Simulation summary

We ran GGA-PBEsol on ordered Mg₀.₅Cd₀.₅S (space group Pmc2₁, #26) and found that its shear modulus (VRH average) is 17.28 GPa, its Young's modulus (Voigt–Reuss–Hill average) is 47.28 GPa, its Voigt-Reuss-Hill Poisson ratio ν_VRH is 0.368, its longitudinal wave speed cL in a polycrystal is 4.840 km/s and its S-wave velocity of the polycrystalline material is 2.213 km/s.

When Ta₂Co₇ (space group C2/m, #12) is calculated with GGA-PBEsol (remark: doubtful: it relaxed to a cell whose proportions differ from the given one's by over 8%), the net magnetic moment μ is 0.69 μB per atom.

When ordered Ge₀.₅Sn₀.₅ZrC (space group I4̄m2, #119) is calculated with HISS, the average DOS within approximately ±0.2 eV of the Fermi level is 0.284 states/eV per atom.

We ran GGA-PBEsol on Mn₃Ni₅ (space group Cmmm, #65) (+1% uniaxial strain parallel to [010]) and found that its longest Ni–neighbour distance in the first coordination sphere is 2.620 Å and its strain averaged over the two transverse directions is -0.363 %.

We ran AM05 on ordered PbSnS₀.₅Te₁.₅ (space group Pmmm, #47) and found that its formation energy per atom is -0.31 eV/atom.

We ran MS0 on La4PtSeS2 (space group Imma) (Imma order with 62% unlike pairs) (remark: doubtful: it includes the strain energy of another functional's geometry) and found that its formation energy per atom is -1.91 eV/atom.

When C12H36Cl12O6S6Tc3 (space group P-1) (at 3 GPa) is calculated with r2SCAN+rVV10 (remark: doubtful), the electron band mass is 4.62 mₑ.

We ran r2SCAN+rVV10 on KCuMnCl₆ (space group P312, #149) and found that its calculated bandgap energy is 0.00 eV.

When BeNa2GeS4 (space group I-4) is calculated with GGA-PBEsol, the electron band mass is 2.32 mₑ.

When Sr₂HfPtO₆ (space group C2/m, #12) (under an applied pressure of 20 GPa) is calculated with MACE-MPA-0 (machine-learned potential), the volume is 12.0 Å^3/atom.

We ran DD-RSH-CAM on epsilon-Bi₂O₃ and found that its calculated bandgap energy is 3.79 eV. Measurements on Bi2O3 (P21/c) find a band gap of 2.8 eV (approximate).

When PtCu₃Al₄ (space group P4/mmm, #123) is calculated with revTPSS (remark: doubtful: it includes the strain energy of another functional's geometry), the formation energy per atom is -0.37 eV/atom.

When MgV₂O₆ (space group C2/m, #12) is calculated with AM05, the calculated lowest direct bandgap is 2.689 eV.

When Y₂NiAl₄Si₂ (space group I4/mmm, #139) is calculated with PBEsol+DMFT, the largest long-lived d-shell local moment in the paramagnetic state is 0.000 Bohr magnetons, the maximum instantaneous local moment of a d shell is 0.948 Bohr magnetons and the mass enhancement m*/m is 1.012.

When MgLa₂PbO₆ (space group R3̄, #148) is calculated with MACE-MPA-0 (machine-learned potential), the volume is 13.9 Å^3/atom.

We ran PET-OMat-S (machine-learned potential) on Ta₅VRhNi (space group P1, #1) (P1 chemical order, 58% hetero-pairs) and found that its volume is 16.3 Å^3/atom.

When AuCu₂GeTe₄ (space group I4̄2m, #121) ((001) biaxial strain, ε = +3%) is calculated with HSE06 hybrid DFT, the calculated bandgap energy is 0.00 eV.

We ran GAM on Pt₅GeP (space group P4/mmm, #123) (remark: without LO-TO splitting) and found that its highest Γ-point phonon frequency is 368 cm^-1.

We ran HSE06 hybrid DFT on Cs₂CuSbCl₆ (space group Fm3̄m, #225) and found that its volume is 28.7 Å^3/atom.

When NpAsTe (space group P4/nmm) (+3% uniaxial strain along [001], other dimensions held) is calculated with HSE06 hybrid DFT, the net magnetic moment μ is 1.17 μB per atom.

We ran LC-ωPBE on NaAgI₆ (space group P1̄, #2) ((001) biaxial strain, ε = -0.75%) (remark: doubtful: it relaxed to a cell whose proportions differ from the given one's by over 8%) and found that its volume is 48.1 Å^3/atom.

When UCo₂Si₂ (space group Fmmm, #69) is calculated with DFT-LDA, the net magnetic moment μ is 0.00 μB per atom.

We ran GGA-PBEsol on MnFe₃PdPt₅ (space group Pmm2, #25) (remark: not the ground state) and found that its theoretical density is 15.57 g/cc, its average distance from each atom to its closest neighbor is 2.659 Å, its unit-cell parameter a is 2.728 Å, its b lattice parameter is 3.709 Å, its c lattice constant is 13.75 Å and its average Pt-site bond length (12 nearest neighbors) is 2.701 Å.

When Sr₂ZrSnO₆ (space group C2/m, #12) (using the Sr₂ZrTiO₆ cell parameters) is calculated with HSE06 hybrid DFT, the calculated lowest direct bandgap is 6.258 eV.